Calculated properties

| Formula | Space group | Functional | Compression modulus [GPa] |
|---|---|---|---|
| V11Al | Immm | r2SCAN meta-GGA | 142 |
| Ga2Co3Ho | P6/mmm | r2SCAN meta-GGA | 135 |